First-principles data

- Cu2CoO3 (Pmmn): r2SCAN density 6.44 g/cm³, formation energy with respect to competing phases 148 meV per atom, crystal binding energy relative to isolated atoms 4.35 eV atom⁻¹
- Ag1 F7 V1 (Imma, no. 74): r²SCAN+U density 3.44 g/cm³, formation energy with respect to competing phases 21 meV per atom
- SiPH6I (R3m): r²SCAN+D4 density 1.93 g/cm³
- CdNiVO4 (Imma): r2SCAN density 5.93 g/cm³, formation energy with respect to competing phases 59 meV per atom, crystal binding energy relative to isolated atoms 4.92 eV atom⁻¹
- K1 Mn1 S2 (I-4m2, no. 119): r2SCAN density 2.83 g/cm³, formation energy with respect to competing phases 120 meV per atom, crystal binding energy relative to isolated atoms 3.56 eV atom⁻¹, density of states at the Fermi level 0.41 per eV per atom
- LuPd2Zn (Fm-3m): PBE density 10.75 g/cm³, formation energy with respect to competing phases 17 meV per atom, crystal binding energy relative to isolated atoms 3.92 eV atom⁻¹, density of states at the Fermi level 0.52 per eV per atom
- In1 Li2 P1 S4 (I-42m, no. 121): r2SCAN density 2.80 g/cm³, formation energy with respect to competing phases 152 meV per atom, crystal binding energy relative to isolated atoms 3.43 eV atom⁻¹
- Cl5 O7 Ta4 (Cmmm, no. 65): r2SCAN density 3.40 g/cm³, formation energy with respect to competing phases 30 meV per atom, crystal binding energy relative to isolated atoms 6.13 eV atom⁻¹